DFT results

Calculations on YPdHgGe2 (space group I-4m2) with r2SCAN yield a density of states within about 0.2 eV of the Fermi energy of 0.225 states/eV per atom.
With LDA, we obtain for orthorhombic Rh₂Ta (space group Cmmm) ((001) biaxial strain, ε = +1.6%) a density of states within about 0.2 eV of the Fermi energy of 0.481 states/eV per atom.